Calculated properties

monoclinic TiPtS3Se (Cm, monoclinic), neutral titanium antisite on the platinum site, 36-atom simulation cell
functional: r²SCAN+D3(BJ)
mean outward relaxation of the nearest neighbours around the defect: 0.030 Å
maximum host-atom displacement: 0.211 Å

La2CuSi2 (C2/m), (010) surface, 4.2 Å film
functional: r2SCAN
remark: doubtful
electronic DOS in a window of about ±0.2 eV centered on the Fermi energy: 0.688 states/eV per atom